crystal & case & method & vacuum work function [eV] \\
\hline
AgFeY3 & film, in (010) orientation,, about 8 Å thick (on the ordered crystal's own axes), with Au for the outermost Ag & PBEsol & 2.93 \\